compound & symmetry & theory & result \\
\hline
Ag3 F7 Pt1 & Cm & r²SCAN & elastic stiffness constant C$_{44}$ 11.1 GPa; elastic stiffness constant C$_{55}$ 17.2 GPa; elastic stiffness constant C$_{66}$ 12.9 GPa; elastic stiffness constant C$_{15}$ 10.3 GPa; elastic stiffness constant C$_{25}$ -5.3 GPa; elastic stiffness constant C$_{35}$ -1.2 GPa \\
Cd1 Mg3 O4 & Pmn2$_1$ & r²SCAN & elastic stiffness constant C$_{11}$ 181 GPa; elastic stiffness constant C$_{12}$ 99.9 GPa; elastic stiffness constant C$_{13}$ 93.5 GPa; elastic stiffness constant C$_{22}$ 179 GPa; elastic stiffness constant C$_{23}$ 92.4 GPa; elastic stiffness constant C$_{33}$ 158 GPa \\
Hf3 N2 O3 & Cm & r²SCAN & elastic stiffness constant C$_{11}$ 338 GPa; elastic stiffness constant C$_{12}$ 156 GPa; elastic stiffness constant C$_{13}$ 98.7 GPa; elastic stiffness constant C$_{22}$ 329 GPa; elastic stiffness constant C$_{23}$ 132 GPa; elastic stiffness constant C$_{33}$ 320 GPa \\
Be1 Hg3 S4 & I-42m & r²SCAN & elastic stiffness constant C$_{11}$ 86.8 GPa; elastic stiffness constant C$_{12}$ 58.0 GPa; elastic stiffness constant C$_{13}$ 57.8 GPa; elastic stiffness constant C$_{33}$ 83.9 GPa; elastic stiffness constant C$_{44}$ 28.8 GPa; elastic stiffness constant C$_{66}$ 33.4 GPa \\